Calculated properties

When TiAtCl2 (Amm2) is calculated with r2SCAN+U+rVV10 shifted to the HSE06 gap, the refractive index at 589 nm (along a) is 2.42, the refractive index at 589 nm (along b) is 2.44 and the refractive index at 589 nm (along c) is 2.18.
We ran r2SCAN+rVV10 shifted to the HSE06 gap on orthorhombic InRb3Sb2 (Ibam, no. 72) and found that its refractive index at 589 nm (along a) is 3.13, its refractive index at 589 nm (along b) is 2.86 and its refractive index at 589 nm (along c) is 3.31.
We ran r2SCAN shifted to the HSE06 gap on monoclinic ZrTlS2F (P21/m, no. 11) and found that its refractive index at 589 nm (perpendicular to the bc plane) is 2.30, its refractive index at 589 nm (along c) is 2.87 and its refractive index at 589 nm (along b) is 2.98.
When K2Sc2HfSe6 (C2/m) is calculated with r2SCAN+rVV10 shifted to the HSE06 gap, the refractive index at 589 nm (perpendicular to the ab plane) is 2.42, the refractive index at 589 nm (along a) is 2.85 and the refractive index at 589 nm (along b) is 2.85.
We ran r2SCAN shifted to the HSE06 gap on hexagonal HoHS (P-6m2, no. 187) and found that its refractive index at 589 nm (across c) is 2.78 and its refractive index at 589 nm (along c) is 2.72.
When monoclinic MgBaB2O5 (C2, no. 5) is calculated with r2SCAN shifted to the HSE06 gap, the refractive index at 589 nm (at 39° from c) is 1.60, the refractive index at 589 nm (along b) is 1.66 and the refractive index at 589 nm (at 31° from a) is 1.67.
We ran r2SCAN shifted to the HSE06 gap + SOC on tetragonal TlRbH2Cl4 (I422, no. 97) and found that its refractive index at 589 nm (across c) is 1.87 and its refractive index at 589 nm (along c) is 1.78.
We ran r2SCAN+rVV10 shifted to the HSE06 gap on monoclinic C15H20N2O (Cc, no. 9) and found that its refractive index at 589 nm (along b) is 1.67, its refractive index at 589 nm (nearly perpendicular to the ab plane) is 1.78 and its refractive index at 589 nm (at 4° from a) is 1.85.